* GaAs (F4̄3m, cubic), As-site Ge at a perfect 60° dislocation with As core, Burgers vector 1/2⟨110⟩, line along ⟨110⟩, glide plane (111), core structure: glide set, with a 5/7 ring and a single period, one defect per 16.0 Å of line: r²SCAN nearest-neighbor distance of Ge in bulk, q = -1 2.40 Å, net charge on the germanium atom from Löwdin population analysis, for the bulk defect with total charge -1 -0.16 e
* added Ge atom in a-AlN, charge +2 e, most stable site in each amorphous cell, cell-averaged: r²SCAN (remark: this method missed its lab check; a learned potential made the glass) first-neighbour distance of the Ge atom 1.85 Å
* SiC (F-43m), Ge on Si's site at the C core of the 90° Shockley partial, Burgers vector 1/6⟨112⟩, line along ⟨110⟩, glide plane (111), core structure: glide set, with the double-period reconstruction, one defect per 12.3 Å of line: r²SCAN nearest-neighbor distance of Ge in bulk, q = 0 1.96 Å, net charge on the germanium atom from Löwdin population analysis, for the bulk defect with total charge 0 0.88 e, ΔV_rel (bulk, q = 0) 3.0 Å³
* C (Fd3̄m, cubic), substitutional Ge on the C site at the Lomer dislocation core, Burgers vector 1/2⟨110⟩, line along ⟨110⟩, glide plane (001), core structure: 5/7 ring, one defect per 10.1 Å of line: r²SCAN (remark: the crystal between the cell's cores is strongly sheared) nearest-neighbor distance of Ge at the dislocation core, charge state 0 1.85 Å, Löwdin Q(Ge), core site, charge state 0 0.91 e, distance of the lowest-energy site from the dislocation core centre, charge state 0 1.4 Å, percentage excess in Voronoi volume, in the pristine core, at its preferred site in charge state 0 29.4 %